DFT results

DFT-PBEsol run on HfGe2 (space group No. 63), (001)-oriented surface, slab thickness = 5.6 Å (remark: doubtful) finished: density of states within about 0.2 eV of the Fermi level = 0.477 states/eV per atom
DFT (r2SCAN) run on Ba2N (space group No. 166), (11-20)-oriented surface, slab thickness = 5.9 Å finished: density of states within about 0.2 eV of the Fermi level = 0.607 states/eV per atom
DFT-PBEsol run on alpha-LiBi, (110)-oriented surface, slab thickness = 9.4 Å (remark: doubtful) finished: density of states within about 0.2 eV of the Fermi level = 0.457 states/eV per atom
optB88-vdW run on TaC, (001)-oriented film, ca. 11 Å thick, outermost tantalum exchanged for niobium finished: density of states within about 0.2 eV of the Fermi level = 0.343 states/eV per atom
DFT-PBEsol run on Mg3Li2Au (space group No. 164), (10-10)-oriented surface, slab thickness = 16.1 Å finished: density of states within about 0.2 eV of the Fermi level = 0.391 states/eV per atom
DFT-PBEsol run on MoCoSi (space group F-43m), (110) surface, 3.9 Å film finished: density of states within about 0.2 eV of the Fermi level = 1.131 states/eV per atom, largest spin moment on one atom = 0.168 μB
DFT-PBE run on MoCrAl (space group No. 107), (110)-oriented surface, slab thickness = 6.5 Å (remark: doubtful) finished: density of states within about 0.2 eV of the Fermi level = 0.801 states/eV per atom
DFT-PBEsol run on AgTiGe, (10-10)-oriented film, ~12 Å thick, indexed on the ordered crystal's axes, outermost Ag replaced by Pd finished: density of states within about 0.2 eV of the Fermi level = 0.801 states/eV per atom, spin polarisation near the Fermi level = 6.37 %, largest spin moment on one atom = 0.657 μB
DFT-PBEsol run on CoCu (space group No. 187), (11-20)-oriented surface, slab thickness = 6.2 Å finished: density of states within about 0.2 eV of the Fermi level = 1.153 states/eV per atom, spin polarisation near the Fermi level = -74.71 %, largest spin moment on one atom = 1.903 μB
vdW-DF2 run on CoCuGe2 (space group No. 31), (100)-oriented surface, slab thickness = 7.0 Å finished: density of states within about 0.2 eV of the Fermi level = 0.677 states/eV per atom
LDA (VWN) run on L10 PdPt (space group No. 123) finished: density of states within about 0.2 eV of the Fermi level = 1.924 states/eV per atom, mean Fermi velocity = 3.244 10⁵ m/s
optB88-vdW run on SrNi2Ge2 (space group I4/mmm), (101) surface, 7.7 Å film finished: density of states within about 0.2 eV of the Fermi level = 0.578 states/eV per atom